Co2WAl in P4/mmm, #123 was studied in MS-PBEl, where its formation energy equals -0.30 eV atom⁻¹.

Fe2Ni3Pd in P4/mmm, #123 was studied in r2SCAN, where its lowest optical phonon frequency at Γ (imaginary shown as negative) equals 90.51 cm⁻¹.